When Hf2N2Se (space group Immm) is calculated with r²SCAN, the lowest optical phonon at the zone centre (negative if imaginary) is 56.00 cm⁻¹, the mean lattice thermal conductivity at 300 K is 12.42 W/(m K) and the mean lattice thermal conductivity at 300 K with a single isotope of each element is 12.69 W/(m K). When Pd2ScMg2 (space group C2/m) (-0.8% [001] uniaxial strain) is calculated with GGA-PBEsol, the lowest optical phonon at the zone centre (negative if imaginary) is 81.99 cm⁻¹.